Simulation summary

- 2H-YCuO2 (P63/mmc), +3.6% shear strain between [11-20] and [1-100]: HSE06 hybrid DFT theoretical E_gap 3.89 eV [experimental value: unstrained YCuO2 (phase not stated): optical gap 3.5 eV]
- tetragonal perovskite lead titanate, under uniaxial strain of -2% in the [100] direction: DD-r²SCANH theoretical E_gap 3.43 eV